Lu2TaAlC2 (lutetium tantalum aluminum carbide) [P63/mmc, hexagonal] / r2SCAN / calculated density: 10.06 g/cc / energy above the lowest-energy combination of other phases: 60 meV per atom / E_coh: 6.52 eV per atom / DOS at EF: 0.36 per eV per atom
LiZnI5 (lithium zinc iodide) [C2, monoclinic] / r2SCAN / calculated density: 3.72 g/cc / E_coh: 1.98 eV per atom
NbAs2S2 [P3m1, trigonal] / r²SCAN+D3 / calculated density: 4.97 g/cc / energy above the lowest-energy combination of other phases: 16 meV per atom / DOS at EF: 0.61 per eV per atom
SrPo2Te2 [P4/nmm, tetragonal], no spin / r2SCAN / calculated density: 6.86 g/cc / E_coh: 2.91 eV per atom / DOS at EF: 0.232 per eV per atom
CsCuThSe3 (cesium copper thorium selenide) [Cmcm, orthorhombic] / r²SCAN+rVV10 / calculated density: 6.11 g/cc / energy above the lowest-energy combination of other phases: -73 meV per atom / E_coh: 4.79 eV per atom
CsVO2(SeO3) [P21] / r2SCAN / calculated density: 3.84 g/cc / energy above the lowest-energy combination of other phases: -14 meV per atom / E_coh: 4.66 eV per atom
Zr2P3S [P4mm, tetragonal] / r²SCAN+rVV10 / calculated density: 5.04 g/cc / energy above the lowest-energy combination of other phases: 32 meV per atom / E_coh: 5.56 eV per atom / DOS at EF: 0.18 per eV per atom
Ba2ZrSe4 (barium zirconium selenide) [I4/mmm, tetragonal] / r²SCAN+rVV10 / calculated density: 5.18 g/cc / E_coh: 5.08 eV per atom